Calculated properties

DFT (LDA) gives a Ga substitutional on B (10-fold site) in Mo₅B₃ [No. 69] (1 of 12 replaced) a density of states within about 0.4 eV of the Fermi level of 0.540 states/eV per atom.